Y4Ag3Al (P4/mmm) | r2SCAN | states at the Fermi level per eV per atom of its element (Y 4d): 0.87 | states at the Fermi level per eV per atom of its element (Ag 4d): 0.072 | states at the Fermi level per eV per atom of its element (Al 3p): 0.38
Bi4(P2S6)3 (P21/c) | r²SCAN+rVV10 | energy above hull: 0.0 meV/atom | cohesive energy: 3.48 eV/atom | density: 3.98 g/cm³ | formation energy with spin-orbit coupling: -0.329 eV/atom